Calculated properties

formula; space group; system; functional; remark; result
gas-phase oxidative addition of CH₃OH to Ru(CH₂CHCH₂)₂ to form RuH(CH₂CHCH₂)₂(CH₃O); -; -; ωB97X-D3(BJ); -; "ΔS_r(T = 298 K, P = 1 bar) -172.4 J/(mol K); ΔZPE of reaction 6.1 kJ mol⁻¹"
gaseous SnMe3(OPh); -; name: trimethyl(phenoxo)tin; binary-encounter-Bethe (BEB) theory on G0W0 levels//ωB97X-D3(BJ); not checked against measurements; "total EI cross section (8 eV) 0.0253 Å²; total EI cross section (10 eV) 0.630 Å²; total EI cross section (12 eV) 1.92 Å²; total EI cross section (15 eV) 4.93 Å²; total EI cross section (20 eV) 11.6 Å²; total EI cross section (30 eV) 21.0 Å²"
B-Nb2O5; C2/c; Ni on Nb's site; r²SCAN with HSE06 band edges; "less sure for a partly filled d or f shell; the host's gap is unsure; this method missed its lab check"; "trap level E_t − E_v (+3/+2) 0.82 eV; trap depth E_c − E_t (+3/+2) 3.24 eV"
TiO₂(001) (anatase, hydroxylated, terminal OH at 4.7 nm⁻²); -; O atom (bonded to O and 3 Ti of the surface) of adsorbed atomic O, adsorbate coverage of 0.78 per nm²; r²SCAN ΔSCF on r²SCAN+rVV10 geometries; "not checked against measurements; the real surface's full reconstruction is left out; a bond of the surface opens"; O 1s initial-state shift vs. O bound to 2 H in H₂O(g) 2.92 eV
a-Ga-Zn-O (cation ratio Ga:Zn = 1:1); -; "O atom (bonded to 2 Ga and 2 Zn; 3.21 Å from the defect) at an O vacancy (charge 0; the missing O was bonded to 2 Ga and 1 Zn; nearest metals Ga at 1.6 Å, Zn at 1.7 Å, Ga at 2.8 Å, Zn at 3.0 Å and Ga at 3.2 Å)"; LAK on r²SCAN geometries; "such values missed their lab check; a learned potential made the glass"; C_Q(¹⁷O) 3.76 MHz
TiN; Fm-3m; adsorbed atomic Cu on the (100) surface, unreconstructed, with the step along [010], on the vicinal (501) surface with terraces 10.5 Å wide, one Cu per 8.4 Å of step, with Cu in the terrace's middle, bonded to 1 N of the terrace and 3 Ti of the terrace; GGA-PBEsol; not checked against measurements; ΔE vs. lowest-energy terrace site 0.01 eV
In at the coincidence interface of Mo(110) with Ti-terminated TiN(111); -; most stable site, one solute atom per 0.98 nm², matched at 14:13 surface cells, rotated by 0.8°, TiN strained by 0.2% and -2.7%; r²SCAN; an idealized interface, with no sites tried inside the TiN; "r_min(In–Ti) measured from the solute 2.75 Å; r_min(In–Mo) measured from the solute 2.80 Å; r_min(In–N) measured from the solute 3.75 Å; QTAIM charge of the In solute -0.48 e; Hirshfeld spin moment of the In solute 0.00 μB; V_Vor(In solute) 17.1 Å3"
gaseous BHI; -; name: hydridoiodoboron; binary-encounter-Bethe (BEB) theory on G0W0 levels//ωB97X-D3(BJ); this method missed its lab check; peak total electron-impact ionisation cross-section 8.01 Å²